r²SCAN ΔSCF on r²SCAN+rVV10 geometries run on low-cristobalite SiO2 (101) facet terminated by single silanols at 4.9/nm², B atom (in BCl3HHfO2; bonded to 2 O, and to O of the surface) of the adsorbed product of the step B-O-H* + HfCl4 → B-O-HfCl3* + HCl (earlier: BCl3 binds at O-H and loses Cl as HCl, then H2O replaces the grafted group's Cl with OH, releasing HCl (twice)), surface concentration Γ = 0.61 nm⁻² (remark: not checked against measurements; the product may have lower forms) finished: B 1s core-level shift with respect to B bound to 3 Cl atoms in gaseous BCl3 = -1.12 eV, initial-state part of BE(B 1s) − BE(1s of B bonded to 3 Cl in BCl3 gas) = -1.17 eV, B 1s BE shift due to final-state effects, referenced to B with 3 bonded Cl neighbors in BCl3 vapor = 0.05 eV
r²SCAN ΔSCF run on c-BN, N-on-B antisite, charge 0, atom: B with 4 N at 1.46 to 1.59 Å, 2.9 Å from the defect (remark: such values missed their lab check, which had only other elements) finished: EB(B 1s) − EB(B 1s, perfect crystal) = -0.71 eV, B 1s initial-state CLS vs. defect-free bulk = -0.75 eV, core-hole screening component of the boron 1s XPS chemical shift vs. the defect-free crystal = 0.04 eV